DFT results

clean Cu(111) surface, dicarbonyl(cyclopentadienyl)cobalt adsorbed, 0.88 nm² supercell
functional: r2SCAN+rVV10
remark: a structure isn't fully relaxed
closest approach of the molecule's C to any surface Cu atom: 2.01 Å
closest approach of the molecule's Co to any surface Cu atom: 2.59 Å
percentage elongation of the most stretched Co-C bond of the adsorbate: 6 %
Bader net charge of the adsorbate: -0.24 e